Simulation summary

r2SCAN gives the (01-12) surface plane of titanium nitride Ti6N (space group R-3) a surface energy of 2.39 J/m2.

r²SCAN+U+rVV10 predicts that the ZnFeSi2O6 (1 0 0) surface (space group C2/c) has a surface energy of 1.23 J/m2.

r2SCAN predicts that the (0 0 1) surface plane of lanthanum iridium silicide La16IrSi11 (space group P-4) has a surface energy of 1.00 J/m2.

r2SCAN predicts that the (1 1 0) surface plane of Fe2Co13 intermetallic (space group C2/m) has a surface energy of 2.71 J/m2.

r²SCAN+rVV10 predicts that the (110) surface of As4Se4 (space group P21/c) has a surface energy of 0.20 J/m2.

r2SCAN gives the (0001) surface plane of Co2Al5 intermetallic (space group P63/mmc) (no spin) a surface energy of 1.59 J/m2.

r2SCAN gives the (211) surface of Zr2Be2In (space group P4/mbm) a surface energy of 2.03 J/m2.

r2SCAN predicts that the (20-23) surface of HfCuGa (space group P63/mmc) has a surface energy of 1.89 J/m2.

r²SCAN+rVV10 predicts that the Ag2PbHgSe3S (0 1 0) surface (space group Cm) has a surface energy of 0.41 J/m2.

r²SCAN+rVV10 gives the (01-11) surface plane of thulium silver telluride TmAgTe2 (space group P3m1) (remark: may be polar) a surface energy of 0.45 J/m2.

r2SCAN gives the (2 0 -1) surface plane of bismuth ruthenium oxide Bi5Ru2O12 (space group C2/m) a surface energy of 0.45 J/m2.

r²SCAN+rVV10 gives the (0 0 1) surface plane of calcium gallium nitride Ca7Ga3N2 (space group Cmmm) a surface energy of 0.91 J/m2.

r2SCAN predicts that the (001) surface of CrB-type NbB (space group Cmcm) has a surface energy of 3.31 J/m2.

r2SCAN predicts that the ordered Cd0.2Zn0.8S (11-20) surface (space group P63mc) has a surface energy of 0.43 J/m2.

PBEsol predicts that the (10-11) surface of Nb2GaC MAX phase (space group P63/mmc) has a surface energy of 2.44 J/m2.

r2SCAN predicts that the (1 0 0) surface plane of YMgCu4 intermetallic (space group F-43m) has a surface energy of 1.46 J/m2.

r2SCAN predicts that the Ti2FeRu4RhB2 (2 0 1) surface (space group P2/m) has a surface energy of 2.72 J/m2.

r²SCAN+rVV10 predicts that the (0 1 0) surface plane of RbCdBr3 (rubidium cadmium bromide) (space group Pnma) has a surface energy of 0.31 J/m2.

r2SCAN predicts that the (0001) surface plane of yttrium germanide Y5Ge3 (space group P63/mcm) has a surface energy of 1.19 J/m2.

r2SCAN predicts that the cubic perovskite barium zirconate (1 1 0) surface has a surface energy of 1.35 J/m2.

r²SCAN+rVV10 gives the (10-1) surface of Ag2HgSnTe2S2 (space group P1) a surface energy of 0.40 J/m2.

r2SCAN gives the ordered AgIn0.0625Al0.9375Se0.5S1.5 (1 1 0) surface (space group P1) a surface energy of 0.56 J/m2.

r2SCAN gives the (1 0 2) surface plane of Ti2Ta4Nb5 intermetallic (space group P-1) a surface energy of 2.31 J/m2.

r2SCAN gives the Al2SeS2 (2 0 1) surface (space group Cc) a surface energy of 0.45 J/m2.